DFT results

r²SCAN gives Si-site Be in the core of the 90° Si-core Shockley partial in silicon carbide in #216 (Burgers vector 1/6⟨112⟩, line along ⟨110⟩, glide plane (111), core structure: glide set, with the double-period reconstruction, one defect per 12.3 Å of line) a shortest bond length of Be at the dislocation core in the 0 charge state of 1.75 Å, a Löwdin atomic charge of Be at the dislocation core (defect charge state 0) of 1.49 e, a core-centre distance of the minimum-energy site, charge 0 of 0.9 Å and an excess Voronoi cell volume in the defect-free core at its preferred segregation site (charge state 0) of 10.9 %.